DFT results

formula & symmetry & case & functional & remark & result \\
\hline
tetragonal GaCuGe2N4 & I-4 & - & r2SCAN & - & volume 11.2 Å³ per atom \\
Pr7BiO8I8 & P4mm & - & r2SCAN & 4f moments left out & net moment 0.00 μB per atom \\
triclinic Hf24PbSi7O64 & P1 & - & HSE06 & - & theoretical band gap 4.01 eV \\
tetragonal ZnBaSi & I41md & - & r2SCAN & - & bulk modulus 47 GPa \\
tetragonal CoPrGe & P4/nmm & non-spin-polarized & r2SCAN & 4f levels left out & theoretical band gap 0.00 eV \\
KSc2Hf3B8O2 & R-3m & - & r2SCAN & - & density 7.50 g/cm³; energy above competing phases 65 meV/atom; cohesive energy 6.67 eV/atom; states at Fermi level 0.23 per eV per atom \\
trigonal Ag8Pt19Ni8Mg & P-3m1 & (0001) facet, slab: large & RPBE & - & adsorption energy of O by RPBE 2.39 eV; adsorption energy of OOH by RPBE 4.33 eV; adsorption energy of O less that of OOH by RPBE -1.94 eV \\
rhombohedral PaLaO4 & R-3m & - & PBEsol & - & volume 13.8 Å³ per atom \\
Na3C2As & R-3m & - & r2SCAN & - & volume 19.6 Å³ per atom \\
monoclinic HfCe3O8 & C2/c & - & r2SCAN & - & energy of formation -3.69 eV per atom \\
orthorhombic AlAu2Ir2Ti2 & Immm & (110) facet & r2SCAN & - & adsorption energy of F by r2SCAN -1.86 eV \\
orthorhombic Mo3WN4 & Cmc21 & (021) facet & r2SCAN & - & surface energy 2.36 J/m² \\
orthorhombic AlCu3Ho3Si2 & Cmc21 & (001) facet & r2SCAN & - & surface energy 1.67 J/m² \\
BiTa3O9 & Pnma & - & r2SCAN & - & shear modulus 102 GPa; Young's modulus 253 GPa \\
orthorhombic W9UO30 & Pmma & - & HSE06 & - & energy of formation -2.20 eV per atom \\
rhombohedral U3B2O6Cl12 & R-3 & - & HSE06 & - & theoretical least direct gap 2.96 eV; theoretical band gap with spin-orbit coupling 2.70 eV \\
Ba4Ti2O7(O2) & Pmma & - & r2SCAN+rVV10 & - & density 5.98 g/cm³; energy above competing phases 14 meV/atom; cohesive energy 6.11 eV/atom \\
Ti4Ta2Sn3C4 & P63/mmc & (0001) surface, slab: large & r2SCAN & - & adsorption energy of H by r2SCAN 0.07 eV \\
triclinic SrZnMnP2O8 & P-1 & - & r2SCAN+U & - & theoretical least direct gap 3.85 eV \\
ScHf2ZrC2N2 & R3m & - & r2SCAN & - & net moment 0.00 μB per atom \\
trigonal Ga2In4Pt3Cs & P3m1 & - & r2SCAN+rVV10 & - & energy of formation -0.48 eV per atom \\
rhombohedral Pd6LaNa2KB2 & R3m & - & r2SCAN & - & energy of formation -0.41 eV per atom \\
trigonal MgBiTeI3 & P3m1 & - & r2SCAN+rVV10 & - & volume 36.7 Å³ per atom \\
orthorhombic CO4SF2 & Cmm2 & - & HSE06 & - & theoretical band gap 7.31 eV \\